Simulation summary

When pre-perovskite lead titanate (#87) (temperature: 300, bands: hse06, carriers: holes, doping: 19) is calculated with AMSET (r²SCAN's bands fitted to HSE06's, with spin-orbit coupling), the p-type Seebeck coefficient S (10¹⁹ cm⁻³, 300 K, AMSET) is 255 uV/K, the maximum p-type power factor at 300 K from AMSET is 5.0 μW/(cm K²) and the peak p-type ZT at 300 K with an assumed lattice thermal conductivity is 0.12.
We ran AMSET (r²SCAN's bands fitted to HSE06's, with spin-orbit coupling) on YHTe (#187) (temperature: 300, bands: hse06, carriers: holes, doping: 19) and found that its p-type Seebeck coefficient S (10¹⁹ cm⁻³, 300 K, AMSET) is 145 uV/K, its maximum p-type power factor at 300 K from AMSET is 9.5 μW/(cm K²) and its peak p-type ZT at 300 K with an assumed lattice thermal conductivity is 0.22.
When RhLiSeS (#156) (temperature: 300, bands: hse06, carriers: holes, doping: 19) is calculated with AMSET without the carriers' screening of phonons (r²SCAN's bands fitted to HSE06's, with spin-orbit coupling), the p-type Seebeck coefficient S (10¹⁹ cm⁻³, 300 K, AMSET) is 478 uV/K.
We ran AMSET (r²SCAN's bands fitted to HSE06's, with spin-orbit coupling) on Ac₂O₂Te (#139) (temperature: 300, bands: hse06, carriers: holes, doping: 19) and found that its p-type Seebeck coefficient S (10¹⁹ cm⁻³, 300 K, AMSET) is 259 uV/K, its maximum p-type power factor at 300 K from AMSET is 8.5 μW/(cm K²) and its peak p-type ZT at 300 K with an assumed lattice thermal conductivity is 0.20.